## one N atom replacing one O atom in a-InGaZnO4 at a reduced density of 5.24 g/cm³, O site, d(O–Ga) = 1.80, 1.87 Å and d(O–Zn) = 1.95 Å in the pristine structure, E_F = E_CBM, chemical potentials from ½N2 and ½O2
HSE06 results
remark: a learned potential made the glass; not checked against measurements, and a related check on crystals missed; a single hole may be bound too weakly; one site in one model
E_form, charge state 0: 4.62 eV